{"formula": "Zr2MoFe3", "sg": "R-3m", "xc": "r2SCAN meta-GGA", "electronic DOS in a window of about ±0.4 eV centered on the Fermi energy [states/eV per atom]": 0.710, "maximum local spin moment [Bohr magnetons]": 2.518}
{"formula": "Mo₂WNbTe₈", "sg": "P6̄m2", "case": "S_Te (site 1 of 4), 1 in 32", "xc": "HSE06 hybrid DFT", "remark": "doubtful: the cells may differ in a second way, such as a distortion that only some of them made, so their differences needn't come from the stated change", "electronic DOS in a window of about ±0.4 eV centered on the Fermi energy [states/eV per atom]": 0.246}
{"formula": "Ga₄Cu", "sg": "P3₁21", "xc": "DFT (PBEsol)", "electronic DOS in a window of about ±0.4 eV centered on the Fermi energy [states/eV per atom]": 0.329}
{"formula": "Hf₃Sc₂N₄", "sg": "P3̄m1", "case": "Pb_Hf (3-fold site), 1 in 12", "xc": "DFT (PBEsol)", "electronic DOS in a window of about ±0.4 eV centered on the Fermi energy [states/eV per atom]": 0.310}
{"formula": "gamma titanium aluminide", "case": "Na_Ti, 1 in 16", "xc": "DFT-LDA", "electronic DOS in a window of about ±0.4 eV centered on the Fermi energy [states/eV per atom]": 0.916}
{"formula": "Cu₅Mg", "sg": "F4̄3m", "case": "Pb_Mg, 1 in 4", "xc": "BLYP", "electronic DOS in a window of about ±0.4 eV centered on the Fermi energy [states/eV per atom]": 0.325}
{"formula": "Y₈SiAs₄S₃", "sg": "R3̄m", "xc": "DFT (PBEsol)", "electronic DOS in a window of about ±0.4 eV centered on the Fermi energy [states/eV per atom]": 0.242}
{"formula": "GaHf₄GeC₂", "sg": "P6̄m2", "case": "Zr_Hf (site 2 of 2), 1 in 16", "xc": "HSE03", "electronic DOS in a window of about ±0.4 eV centered on the Fermi energy [states/eV per atom]": 0.282}
{"formula": "MnHf₃Sc₃Te₂", "sg": "P6̄2m", "xc": "r²SCAN+rVV10", "electronic DOS in a window of about ±0.4 eV centered on the Fermi energy [states/eV per atom]": 0.724, "degree of spin polarisation around EF [%]": 6.46, "maximum local spin moment [Bohr magnetons]": 2.733}
{"formula": "ZnAg₂FeO₄", "sg": "P2/m", "case": "neutral Fe_Ag (site 2 of 2), 32-atom cell", "xc": "BLYP", "electronic DOS in a window of about ±0.4 eV centered on the Fermi energy [states/eV per atom]": 0.566, "degree of spin polarisation around EF [%]": -45.82, "net spin magnetic moment per cell [Bohr magnetons]": 15.85, "maximum local spin moment [Bohr magnetons]": 3.167}
{"formula": "GaCo₃Mg₂", "sg": "R3̄m", "case": "neutral Mg_Ga, 24-atom cell", "xc": "AM05", "electronic DOS in a window of about ±0.4 eV centered on the Fermi energy [states/eV per atom]": 0.931, "degree of spin polarisation around EF [%]": -56.19, "net spin magnetic moment per cell [Bohr magnetons]": 14.61, "maximum local spin moment [Bohr magnetons]": 1.302}
{"formula": "Ni₂HfSi₂", "sg": "I4/mmm", "case": "Zn_Si, 1 in 10", "xc": "DFT-LDA", "electronic DOS in a window of about ±0.4 eV centered on the Fermi energy [states/eV per atom]": 0.598}
{"formula": "Al₃CuPt₂", "sg": "P4̄m2", "case": "Ge_Al (next to 4 Pt), 1 in 12", "xc": "DFT-LDA", "electronic DOS in a window of about ±0.4 eV centered on the Fermi energy [states/eV per atom]": 0.385}
{"formula": "GaAlAuCuTa₈", "sg": "P422", "xc": "vdW-DF2", "electronic DOS in a window of about ±0.4 eV centered on the Fermi energy [states/eV per atom]": 0.723}
{"formula": "W4MoC5", "sg": "P-6m2", "case": "O substituting for C (site 1 of 3), 20% O", "xc": "r2SCAN meta-GGA", "electronic DOS in a window of about ±0.4 eV centered on the Fermi energy [states/eV per atom]": 0.168}
{"formula": "B11 AgTi", "xc": "r²SCAN+SOC", "electronic DOS in a window of about ±0.4 eV centered on the Fermi energy [states/eV per atom]": 0.514}
{"formula": "TaTiC₂", "sg": "R3̄m", "case": "Mo_Ti (site 2 of 3), 25% Mo", "xc": "HSE12s", "electronic DOS in a window of about ±0.4 eV centered on the Fermi energy [states/eV per atom]": 0.243}
{"formula": "Mo3ReS4Se4", "sg": "Imm2", "case": "neutral Re interstitial, 24-atom cell", "xc": "r²SCAN+rVV10", "remark": "doubtful: the cells may differ in a second way, such as a distortion that only some of them made, so their differences needn't come from the stated change", "electronic DOS in a window of about ±0.4 eV centered on the Fermi energy [states/eV per atom]": 0.174}
{"formula": "In₂Ti₆N", "sg": "P4/mmm", "xc": "r²SCAN+SOC", "electronic DOS in a window of about ±0.4 eV centered on the Fermi energy [states/eV per atom]": 1.078}
{"formula": "CuBa₂HgO₄", "sg": "P4/mmm", "case": "neutral Liᵢ, 32-atom cell", "xc": "DFT (PBEsol)", "electronic DOS in a window of about ±0.4 eV centered on the Fermi energy [states/eV per atom]": 0.230}
{"formula": "Zr₅Si₃N", "sg": "P6₃/mcm", "case": "Ge_Si, 1 in 12", "xc": "r2SCAN meta-GGA", "electronic DOS in a window of about ±0.4 eV centered on the Fermi energy [states/eV per atom]": 0.411}
{"formula": "In7N3P3As", "sg": "Cm", "case": "Si substituting for In (site 1 of 7), 7.14% Si", "xc": "DFT (PBEsol)", "electronic DOS in a window of about ±0.4 eV centered on the Fermi energy [states/eV per atom]": 0.117}
{"formula": "InPt₆Nb", "sg": "P4/mmm", "case": "neutral V_In, 32-atom cell", "xc": "r2SCAN meta-GGA", "electronic DOS in a window of about ±0.4 eV centered on the Fermi energy [states/eV per atom]": 0.472}
{"formula": "NiPtCo₄", "sg": "P6/mmm", "case": "neutral Co_Pt, 36-atom cell", "xc": "DFT (PBEsol)", "electronic DOS in a window of about ±0.4 eV centered on the Fermi energy [states/eV per atom]": 1.064, "degree of spin polarisation around EF [%]": -68.53, "net spin magnetic moment per cell [Bohr magnetons]": 50.07, "maximum local spin moment [Bohr magnetons]": 1.807}
{"formula": "V₂Nb₂C₃", "sg": "C2/m", "xc": "r²SCAN+rVV10", "electronic DOS in a window of about ±0.4 eV centered on the Fermi energy [states/eV per atom]": 0.480}
{"formula": "AlCuPt₂", "sg": "Pmmm", "xc": "WC", "electronic DOS in a window of about ±0.4 eV centered on the Fermi energy [states/eV per atom]": 0.247}
{"formula": "Hf₄CN", "sg": "I4₁md", "xc": "r2SCAN meta-GGA", "electronic DOS in a window of about ±0.4 eV centered on the Fermi energy [states/eV per atom]": 0.429}
{"formula": "tetragonal perovskite SRO", "sg": "I4/mcm", "case": "Cr_Ru, 1 in 8", "xc": "DFT-LDA", "electronic DOS in a window of about ±0.4 eV centered on the Fermi energy [states/eV per atom]": 0.669, "degree of spin polarisation around EF [%]": 4.15, "net spin magnetic moment per cell [Bohr magnetons]": 11.62, "maximum local spin moment [Bohr magnetons]": 2.114}
{"formula": "Ga₃Rh₂Sr₂", "sg": "C2/m", "xc": "DFT (PBEsol)", "electronic DOS in a window of about ±0.4 eV centered on the Fermi energy [states/eV per atom]": 0.447}
{"formula": "Ag₂Pd₉Mo", "sg": "P4/mmm", "case": "neutral V_Pd (site 2 of 4), 24-atom cell", "xc": "HSE06 hybrid DFT", "electronic DOS in a window of about ±0.4 eV centered on the Fermi energy [states/eV per atom]": 0.589}
{"formula": "ordered ZnSnP₀.₅Sb₀.₅Bi", "sg": "P1", "xc": "DFT (PBEsol)", "electronic DOS in a window of about ±0.4 eV centered on the Fermi energy [states/eV per atom]": 0.098, "mixing enthalpy with respect to C2 Zn₂Sn₂PSb₃ and C2 Zn₂Sn₂PBi₃ [meV atom⁻¹]": -0.722}
{"formula": "In₇As₅Sb₂", "sg": "Immm", "case": "neutral V_As (site 1 of 3), 28-atom cell", "xc": "DFT-LDA", "electronic DOS in a window of about ±0.4 eV centered on the Fermi energy [states/eV per atom]": 0.457}